First-principles data

| compound | symmetry | system | theory | result |
|---|---|---|---|---|
| tetragonal SnCdSe2 | P4/mmm, #123 | +1.2% strain applied along the [001] axis | DFT (r2SCAN) | average DOS within approximately ±0.2 eV of the Fermi level 0.174 states/eV per atom; E(ε) − E(0) 1.114 meV per atom; uniaxial stress (tension positive) 1.285 GPa |
| orthorhombic NaGdVO4 | Pbcm, #57 | - | PBE+U | ΔE_f -2.9 eV per atom |